Computed values

harmonic transition-state theory on RPBE//rev-vdW-DF2 gives *CCHCHCHC → *CCHCHCC + *H on the Al/Rh-terminated RhAl(110) facet a log10 of the rate constant of the forward reaction in s⁻¹ at 200 °C of -6.3, a log10 of the rate constant of the forward reaction in s⁻¹ at 300 °C of -3.0, a log10 of the rate constant of the forward reaction in s⁻¹ at 400 °C of -0.6 and a common logarithm of the rate constant of the back reaction in s⁻¹ per site, at 300 °C and unit coverages of 1.8.
G0W0@r2SCAN + r2SCAN relaxation energies gives the Cl interstitial (Cl_i) in fluorite CeO2 (remark: a lower state may be missing; r2SCAN misplaces the host's 4f levels; the host's gap may be too narrow; not converged with the cell's size; not checked against measurements) a transition level (−/+) above Ev of 1.49 eV.
PBE0-D3(BJ)//ωB97X-D3(BJ) gives an intermediate of the gas-phase ligand exchange WF6 + Al(N(CH3)2)3 → W(N(CH3)2)F5 + Al(N(CH3)2)2F (singlet, with both the old and the new bonds) (remark: not checked against measurements) a ΔH(298 K) relative to separated reactants of -110.6 kJ mol⁻¹.
HSE06-D3(BJ)//r2SCAN+rVV10 predicts that the etch step (*O)3SiF + HF(g) + HF(g) → (*O)2SiF2 + *OH + HF(g) (HF breaking the Si-O back bond, with a second HF as the proton's relay) on amorphous SiO2 with 1.4 free OH per nm² (at the Si that starts bonded to F at 1.58, O at 1.63, O at 1.63 and O at 1.65 Å, whose 1.65 Å bond breaks, 1.45 nm² cell) (remark: one patch of a glass that a learned potential made; one site of one small amorphous model; other bonds change too; the surface is metastable, as it has a lower form) has a computed thin-slab bandgap (transition state, surface states included) of 6.63 eV, a computed Eg (thin slab with surface states, after the step, any gaseous product desorbed) of 6.97 eV, a vacuum-referenced energy of the slab's highest occupied state after reaction and desorption of any volatile product of -8.77 eV and a vacuum-referenced energy of the slab's lowest unoccupied state after reaction and desorption of any volatile product of -1.80 eV.
r2SCAN predicts that an O atom (bonded to 3 Ga; 3.50 Å from the defect) at interstitial H (charge -1; as a hydroxyl; nearest metals Ga at 2.4 Å, Ga at 2.4 Å, Ga at 2.8 Å, Ga at 3.0 Å and Ga at 3.3 Å) in amorphous Ga2O3 (remark: not checked against measurements; a learned potential made the glass; metals trap two of the electrons, and in HSE06 such forms are almost never as stable as charge +1; includes a lasting rearrangement of the glass; without the cell's charged background, about 0.2 eV higher per unit of positive charge; with the core hole its sign may differ) has an O 1s binding energy shift without final-state effects, relative to the O average in the defect-free film of 0.47 eV and an initial-state O 1s core-level shift (CLS) from the same atom's binding energy in the pristine structure of 0.12 eV.
ωB97M-V/SMD//B3LYP-D4 predicts that aqueous Ga-N scission with HF as the etching species (GaCl2(H2O)-NH2 cluster for GaN) (3 further explicit waters, etchant at 1 mol/L, a path on which the metal first binds the new group) (remark: this method missed its lab check; includes the metal's uptake of water; the metal may hold too few waters) has a ΔGRC relative to isolated reactants (T = 25 °C) of 15.6 kJ mol⁻¹, a free energy of TS1 (Ga–F formation with H transfer) relative to the isolated reactants at 25 °C of 35.9 kJ mol⁻¹, a ΔG(separated reactants → intermediate) at 25 °C, with the bond still intact and a new ligand other than water on the metal of 0.3 kJ mol⁻¹, a Gibbs free energy of TS2 (Ga–N bond cleavage with H transfer) relative to the separated reactants at 25 °C of 48.0 kJ mol⁻¹ and a Gibbs free energy change from the separated reactants to the product complex at 25 °C of -9.5 kJ mol⁻¹.
optB88-vdW//rev-vdW-DF2 predicts that Ti(CH3)Cp adsorbed on Si-terminated TiSi(210) (axes b < c < a) (remark: the same calculation in rev-vdW-DF2 missed its lab check) has an E_f [reference phases: Ti(s), CH4(g), H2(g)] of 3.91 eV.
HSE06 on r2SCAN geometries predicts that a Zn atom (bonded to 4 O; 1.99 Å from the defect) at an O vacancy (charge 0; the missing O was bonded to 1 In, 1 Ga and 2 Zn; nearest metals Ga at 1.7 Å, In at 1.9 Å, Zn at 2.0 Å, Zn at 2.6 Å and Ga at 2.8 Å) in In-Ga-Zn oxide (amorphous, 2:1:3 metal atomic ratio) (remark: such values missed their lab check; a learned potential made the glass; it may ionize in a larger cell) has a ⁶⁷Zn NQCC (C_Q) of 28.3 MHz.
BEEF-vdW on rev-vdW-DF2 geometries gives an ordered monolayer of the sulfonic acid C12H26O3S (R-SO3H → RSO3* + H*, R = dodecyl, H* on a surface anion) on clean monoclinic HfO2(-111) (4.58 molecules per nm², 2 per cell) (remark: this kind of calculation missed its lab check; such changes were mostly too negative) a work function shift ΔΦ on coating (vacuum-level step, excluding band bending) of -0.58 eV.
RPBE//r2SCAN+rVV10 predicts that the etch step (*Ge)2(*SiH)GeH + NF2(g) → (*Ge)2(*SiH)Ge• + NHF2(g) (NF2• taking H) on (2×1)-reconstructed Si0.5Ge0.5(100) surface with each dimer atom terminated by one hydrogen atom (1.22 nm² cell) (remark: r2SCAN+rVV10 missed its lab check on barriers; one random arrangement of the alloy; semilocal DFT tends to lower or remove radicals' barriers) has an activation energy Ea with respect to the adsorbed reactant state of 0.17 eV, a transition-state energy relative to the separated reactants of 0.31 eV, a backward barrier from the surface-bound products of 0.41 eV and an overall Ea (max. rise from any state to a later one, incl. desorption) of 0.31 eV.
dielectric-dependent range-separated hybrid r2SCAN gives interstitial W inside the layer in free-standing monolayer WS2 (2H) under 4% biaxial tension (remark: such values missed their lab check) a donor level (0/+) above Ev of 0.33 eV, a donor level (0/+) below Ec of 1.58 eV and an ε(+1/0) − E_vac of -5.84 eV.
r2SCAN-D4//ωB97X-D3(BJ) predicts that the gas-phase dissociative ionization e⁻ + GaMe2(nPr) → GaMe(nPr) + CH3⁺ + 2 e⁻ (remark: not checked against measurements) has a 0 K thermochemical limit for the reaction of 13.13 eV.
rev-vdW-DF2 predicts that the reaction CH3C(O)2CHC(CH3)O* → acac* + O* on Mo(111) (acac: acetylacetonate) has a length of the breaking C-O bond in the transition state of 1.89 angstrom, an abs(ν_imag) at the TS, rigid slab of 254 1/cm, a q_ads(TS), net Bader charge of -2.24 e and a zero-point vibrational energy correction to the forward reaction barrier of -0.06 eV.
r2SCAN predicts that Ti at the coincidence boundary between Ru (0001) and hexagonal wurtzite AlN (000-1) terminated by N (one solute atom per 0.76 nm², matched at 4:3 surface cells, rotated by 30°, AlN strained by 0.5% and 0.5%) (remark: this method missed its lab check; an idealized interface, with no sites tried inside the AlN; includes a transfer of charge that parted faces wouldn't have) has a Rice-Wang change in cleavage work per impurity atom (negative when embrittling), impurity left on the AlN side of the cleaved interface of -2.38 eV and a change in work of separation per unit area, solute on the AlN fracture surface of -0.50 J/m^2.
r2SCAN ΔSCF on r2SCAN+rVV10 geometries predicts that a Si atom (bonded to 3 Cl and Si, and to N of the surface) of intact adsorbed Si2Cl6 on β-Si3N4(0001) termination carrying 6.0 NH2 + 6.0 NH per nm² (coverage 0.67 per nm²) (remark: its lab check passed, but had no case like this) has a Si 2p3/2 BE (vs. E_vac of the adsorbate-free surface, one-point calibration to experiment) of 106.59 eV, an EB(Si 2p3/2) − EB(substrate Si 2p3/2) of 1.92 eV, an initial-state contribution to the Si 2p3/2 core-level shift relative to the substrate peak of 2.11 eV and a final-state term of ΔEB(Si 2p3/2) relative to the substrate peak of -0.19 eV.
a collision-limit estimate on ωB97M(2)//PBE0-D3(BJ) gives the gas-phase reaction ZnEt2(NHMe2) → ZnEt2 + HNMe2 (remark: not checked against measurements; at the collision or kT/h limit) a common logarithm of an upper bound on the high-pressure-limit rate constant in s⁻¹ at 200 °C of 13.0.